Calculated properties

KMgH3 (Pm-3m), +1.5% biaxial strain in the (001) plane, other dimensions held / r2SCAN / E(ε) − E(0): 1.317 meV atom⁻¹ / direction-averaged in-plane stress σ_ip (positive for tension): 1.308 GPa